Compound; System; Method; Remark; Result
a-Ta₂O₅ with a surface OH coverage of 4.7 per nm²; "reaction [C2H5O]* + HfCl4 → Cl* + [C2H5O]HfCl3 at a full inhibitor layer of ethanol (bound by EtOH + OH* → C2H5O* + H2O; 4.7 per nm²), less one molecule per cell,, 1.27 nm² cell, gas at 10 Pa"; transition-state theory on optB88-vdW//r2SCAN+rVV10; "not checked against measurements; an upper limit; one patch of a glass that a learned potential made; the slab has a lower form; with estimated vibrations"; "log10 of the site-normalised net rate (s⁻¹) at 150 °C, parallel reactions not considered 4.1; log10 of the site-normalised net rate (s⁻¹) at 250 °C, parallel reactions not considered 4.0; log10 of the site-normalised net rate (s⁻¹) at 350 °C, parallel reactions not considered 4.0"
a-Al₂O₃ with a surface OH coverage of 7.2 per nm²; "reaction O-H* + GaMe3 → O-GaMe2* + CH4 (GaMe3 = trimethylgallium) at a full inhibitor layer of aniline (bound by aniline + OH* → C6H6N* + H2O; 4.5 per nm²), 1.11 nm² cell, gas at 10 Pa"; transition-state theory on HSE06-D3(BJ)//r2SCAN+rVV10; "not checked against measurements; one patch of a glass that a learned potential made; the slab has a lower form; with estimated vibrations"; "log10 of the site-normalised net rate (s⁻¹) at 150 °C, parallel reactions not considered -16.8; log10 of the site-normalised net rate (s⁻¹) at 250 °C, parallel reactions not considered -14.2; log10 of the site-normalised net rate (s⁻¹) at 350 °C, parallel reactions not considered -12.5"
Ru (0001), bare; "reaction [C4H9N]H* + HfCl4 → [C4H9N]HfCl3* + HCl at a full inhibitor layer of butylamine (bound by BuNH2 → C4H10N* + ½ H2; 2.5 per nm²), 1.57 nm² cell, gas at 10 Pa"; transition-state theory on rev-vdW-DF2//r2SCAN+rVV10; "not checked against measurements; from a constrained structure, not a true saddle; the products lie above the transition state; the separated products may be too high; with estimated vibrations"; "log10 of the site-normalised net rate (s⁻¹) at 150 °C, parallel reactions not considered -13.2; log10 of the site-normalised net rate (s⁻¹) at 250 °C, parallel reactions not considered -10.3; log10 of the site-normalised net rate (s⁻¹) at 350 °C, parallel reactions not considered -8.4"
amorphous Si3N4 with 4.3 NH2 and 4.3 NH per nm²; "reaction [C4H10O3Si]H* + MoO2Cl2 → [C4H10O3Si]MoO2Cl* + HCl at a full inhibitor layer of butyltrihydroxysilane (bound by Si(nBu)(OH)3 + NH2* → SiC4H11O3* + NH3; 3.4 per nm²), 1.16 nm² cell, gas at 10 Pa"; transition-state theory on optB88-vdW//r2SCAN+rVV10; "not checked against measurements; an unconfirmed saddle; its edge-sharing tetrahedra may be unusually reactive; one patch of a glass that a learned potential made; the separated products may be too high; the slab has a lower form; with estimated vibrations"; "log10 of the site-normalised net rate (s⁻¹) at 250 °C, parallel reactions not considered -0.7; log10 of the site-normalised net rate (s⁻¹) at 400 °C, parallel reactions not considered -0.8; log10 of the site-normalised net rate (s⁻¹) at 550 °C, parallel reactions not considered -0.7"
a-SiO₂ with a surface OH coverage of 4.1 per nm²; reaction OH* + BuNH2 → C4H10N* + H2O (BuNH2 = butylamine), 1.45 nm² cell, gas at 10 Pa; transition-state theory on rev-vdW-DF2//r2SCAN+rVV10; "this method missed its lab check on sticking probabilities; a lower path may exist; one patch of a glass that a learned potential made; the slab has a lower form"; "log10 of the site-normalised net rate (s⁻¹) at 150 °C, parallel reactions not considered -6.7; log10 of the site-normalised net rate (s⁻¹) at 250 °C, parallel reactions not considered -5.0; log10 of the site-normalised net rate (s⁻¹) at 350 °C, parallel reactions not considered -4.5; log10 of the site-normalised net rate (s⁻¹) at 450 °C, parallel reactions not considered -4.0"
amorphous WO3 with 4.1 OH per nm² (a model of tungsten's native oxide); "reaction [C4H9S]* + MoO2Cl2 → Cl* + [C4H9S]MoO2Cl at a full inhibitor layer of butanethiol (bound by BuSH + OH* → C4H9S* + H2O; 4.1 per nm²), 1.46 nm² cell, gas at 10 Pa"; transition-state theory on HSE06-D3(BJ)//r2SCAN+rVV10; "not checked against measurements; from a constrained structure, not a true saddle; one patch of a glass that a learned potential made; the separated products may be too high; with estimated vibrations"; "log10 of the site-normalised net rate (s⁻¹) at 250 °C, parallel reactions not considered -4.1; log10 of the site-normalised net rate (s⁻¹) at 400 °C, parallel reactions not considered -3.3; log10 of the site-normalised net rate (s⁻¹) at 550 °C, parallel reactions not considered -2.8"
amorphous TiO2 with 4.1 OH per nm²; "reaction C6H11O* + H2O → C6H12O + OH* at a full inhibitor layer of 3-hexyne (bound by hexyne + H* → C6H11*; 2.7 per nm²), 1.46 nm² cell, gas at 10 Pa"; transition-state theory on ωB97M-V//r2SCAN+rVV10; "r2SCAN+rVV10 missed its lab check on layers' densities and losses; one patch of a glass that a learned potential made; the loss may only thin the layer"; "log10 of the site-normalised net rate (s⁻¹) at 150 °C, parallel reactions not considered -1.1; log10 of the site-normalised net rate (s⁻¹) at 250 °C, parallel reactions not considered -0.8; log10 of the site-normalised net rate (s⁻¹) at 350 °C, parallel reactions not considered -0.6; log10 of the site-normalised net rate (s⁻¹) at 450 °C, parallel reactions not considered -0.4"
W (110), bare; "reaction Mo(NMe2)4 → C8H23MoN4* + H* (by C-H scission; Mo(NMe2)4 = tetrakis(dimethylamido)molybdenum) at a full inhibitor layer of butanethiol (bound by BuSH → C4H9* + S* + ½ H2; 2.7 per nm²), 1.48 nm² cell, gas at 10 Pa"; transition-state theory on rev-vdW-DF2//r2SCAN+rVV10; "not checked against measurements; assumes that the H is carried off; with estimated vibrations"; "log10 of the site-normalised net rate (s⁻¹) at 150 °C, parallel reactions not considered -10.9; log10 of the site-normalised net rate (s⁻¹) at 250 °C, parallel reactions not considered -10.0; log10 of the site-normalised net rate (s⁻¹) at 350 °C, parallel reactions not considered -9.4"